Simulation summary

Calculations on a Mg–Sn defect pair (Mg_Ga–Sn_Ga) in beta-Ga2O3 (charge 0, on the Ga site with 6 O at 1.94 to 2.07 Å, atom: Sn with 6 O at 1.99 to 2.12 Å, part of the defect) with PBEsol ΔSCF on r²SCAN geometries (remark: such values missed their lab check, which had only other elements) yield a Sn 3d core-level binding energy shift relative to substitutional Sn on the Ga site in charge state +1 of -0.44 eV.

With HSE06 ΔSCF on r²SCAN geometries, we obtain for a P–Sn defect pair (P_In–Sn_In) in zinc-blende InP [F-43m] (charge +1, atom: Sn with 4 P at 2.49 to 2.54 Å, part of the defect) (remark: such values missed their lab check, which had only other elements; one k-point can split like atoms by about 0.3 eV) a Sn 3d core-level binding energy shift relative to substitutional Sn on the In site in charge state +1 of -0.28 eV.

Calculations on a N–vacancy defect pair (N_O–V_O) in alpha-SnO [P4/nmm] (charge +1, atom: Sn with 1 N at 2.15 Å and 2 O at 2.15 to 2.21 Å, 2.2 Å from the defect) with PBEsol ΔSCF on r²SCAN geometries (remark: such values missed their lab check, which had only other elements; less sure, as charge may have moved towards the hole) yield a Sn 3d BE shift vs. pristine crystal of -0.06 eV.